{"compound": "NbMoPt4Si6", "space_group": "Pm", "system": "-1.5% uniaxial strain along [010]", "method": "DFT (PBE)", "volume [Å^3/atom]": 15.2}
{"compound": "Pb2Ga", "space_group": "I4/mmm", "method": "DFT (PBEsol)", "volume [Å^3/atom]": 26.1}
{"compound": "Ga2AlP3", "space_group": "P63mc", "method": "PET-OMat-S (machine-learned potential)", "volume [Å^3/atom]": 20.9}
{"compound": "ordered W0.5Mo0.5S2", "space_group": "P-6m2", "method": "GFN1-xTB (tight binding)", "remark": "doubtful: it relaxed to a cell whose proportions differ from the given one's by over 8%", "volume [Å^3/atom]": 17.3}